DFT results

a-InGaZnO (In:Ga:Zn = 2:1:2), O atom (bonded to 1 In and 2 Ga; 3.79 Å from the defect) at interstitial H (charge -1; as H on metal; nearest metals Zn at 1.7 Å, Zn at 1.7 Å, In at 2.7 Å, In at 3.2 Å and Zn at 3.4 Å) by HSE06 on r²SCAN geometries (remark: such values missed their lab check; a learned potential made the glass; usually not the lowest form at this charge) => electric quadrupole coupling constant C_Q of the O-17 nucleus 5.23 MHz